First-principles data

- bare TiN(100), reaction [C4H9S]* + W(CO)6 → [C4H9S]W(CO)5* + CO at a full inhibitor layer of butanethiol (bound by BuSH → C4H9S* + ½ H2; 5.6 per nm²), less one molecule per cell,, 1.78 nm² cell: r2SCAN+rVV10 (remark: an unconfirmed saddle; the reference layer relaxed to a lower form) Bader partial charge on the reacting S atom in the transition-state structure -0.51 e, Bader partial charge on the reacting W atom in the transition-state structure 1.67 e, Bader partial charge on the reacting C atom in the transition-state structure 1.06 e
- clean Cu(111) surface, reaction C4H9S* + H2O → BuSH + OH* at a full inhibitor layer of butanethiol (bound by BuSH → C4H9S* + ½ H2; 6.1 per nm²), 1.48 nm² supercell: r2SCAN+rVV10 Bader partial charge on the reacting S atom in the transition-state structure -0.30 e, Bader partial charge on the reacting O atom in the transition-state structure -1.18 e, Bader partial charge on the reacting H atom in the transition-state structure 0.33 e